PBEsol run on ZrCoNiZn intermetallic (F-43m, No. 216), +1% uniaxial strain along [111] (remark: without LO-TO splitting) finished: highest optical phonon frequency at Γ = 233 1/cm
HSE06+D3 run on AsCl2Br (P1, No. 1) finished: calculated energy band gap = 4.15 eV
PBEsol run on TiPtS3Se (P3m1) finished: D(E) averaged from about 0.2 eV below to about 0.2 eV above E_F = 0.624 states/eV per atom, spin polarisation near the Fermi level = 34.06 %, maximum atom-resolved spin moment = 0.404 Bohr magnetons
HSE12s run on CaTi2Ir2 intermetallic (I4/mmm, No. 139) finished: calculated energy band gap = 0.00 eV